First-principles data

Crystal  Symmetry  System  Functional  Remark  Result
double perovskite Cs2NaSbCl6  -  neutral vacancy on the Cs sublattice, 30-atom cell  r²SCAN  -  total spin magnetic moment of the cell 1 μB; maximum site-projected spin moment 0.095 μB
orthorhombic Ca3SiO  Imma  Ca-site Ir (10-fold site), 1 in 18  LDA  doubtful  total spin magnetic moment of the cell 0.002 μB; maximum site-projected spin moment 0.000 μB
hexagonal Ru4Rh3Ni  P-6m2  Rh-site Fe (next to 6 Rh and 6 Ru), 8.33% Fe  r²SCAN  doubtful  total spin magnetic moment of the cell 7.193 μB
trigonal In2PSb  P3m1  neutral vacancy on the In sublattice (site 5 of 6), 36-atom cell  r²SCAN  doubtful  total spin magnetic moment of the cell 0.033 μB; maximum site-projected spin moment 0.004 μB